Computed values

At the derived from AMSET without the carriers' screening of phonons (r2SCAN's bands fitted to HSE06's, with spin-orbit coupling), and from the phonons' Boltzmann equation (r2SCAN) level, monoclinic Ag2In2Te3Se [C2] (temperature: 300) shows a maximum p-type thermoelectric figure of merit at 900 K (κ_L scaled from 300 K) of 1.66.